Compound, Symmetry, Case, Theory, Remark, Result
Zr2HfScN, P2/m, "W substitutional on Sc, 1 in 6", HSE06, -, DOS near EF (about ±0.4 eV) 0.623 states/eV per atom
SrPd4Si2, P42/mnm, "neutral Pd interstitial, 28-atom cell, from the pure elements", PBEsol, -, formation energy 2.2 eV
FeMn4Ge3, P-31m, "neutral missing Fe atom, 32-atom cell", HSE06, -, DOS near EF (about ±0.4 eV) 0.310 states/eV per atom; spin polarisation near the Fermi level -25.73 %; total spin moment per cell 63.76 μB; maximum site-projected spin moment 3.841 μB
SnAg2Te3, Fdd2, "Pb substitutional on Ag (site 1 of 3), 1 in 8", r2SCAN, -, unit-cell parameter a 9.175 angstrom; unit-cell parameter b 28.31 angstrom; c-axis length 12.88 angstrom; average nearest-neighbor distance at the 4-coordinate dopant site 3.160 angstrom; relative change in mean atomic volume 3.748 %
Al2BaSi2, I4/mmm, -, HSE06, -, theoretical bandgap energy 0.0 eV
Fe2GdB2, I4/mmm, "(101) slab, 10.0 Å film", PBEsol, -, DOS near EF (about ±0.2 eV) 0.811 states/eV per atom; spin polarisation near the Fermi level -33.16 %; maximum site-projected spin moment 6.976 μB
CsO3Cl, R3m, "(11-20) surface, 12.7 Å film", PBEsol, -, VBM depth below vacuum 6.4 eV
Sr2TeBr2, R-3m, "2D sheet, 1 layer", r2SCAN, doubtful: it includes the strain energy of another functional's geometry, heat of formation -2.3 eV/atom
Li8TeSe3O16, P2, -, PBEsol, -, Te–neighbour distance averaged over the 6 closest atoms 1.954 angstrom; Se–neighbour distance averaged over the 6 closest atoms 1.843 angstrom
Sc3SiSe, -, "(100) film, about 15 Å thick (on the ordered crystal's own axes), with Y for the outermost Sc", HSE06, -, theoretical bandgap energy 0.0 eV
rutile RuO2, -, "Ge substitutional on Ru, 1 in 8", PBEsol, -, DOS near EF (about ±0.4 eV) 0.657 states/eV per atom
FeCoN2, P-4m2, -, PET-OMat-S (machine-learned potential), -, mixing enthalpy with respect to F-43m CoN and F-43m FeN -18.45 meV/atom
AlCo2Zr, Fm-3m, -, vdW-DF-C09, doubtful: the smearing may have much effect on the result, DOS near EF (about ±0.4 eV) 0.718 states/eV per atom; spin polarisation near the Fermi level 14.91 %; maximum site-projected spin moment 0.350 μB
Fe5Pd7, C2/m, -, PBEsol, -, polycrystalline P-wave velocity 5.143 km s⁻¹; polycrystalline shear wave velocity 2.443 km s⁻¹; θD from elastic constants 343.5 K
Ga6Te5Se, -, "Ge substitutional on Ga (site 2 of 6) in a sheet, 1 in 18", PBEsol, doubtful, work function 4.2 eV
Zr4O, Pm-3m, "neutral missing Zr atom (12-fold site), 40-atom cell, O-rich", PBEsol, -, formation energy 1.2 eV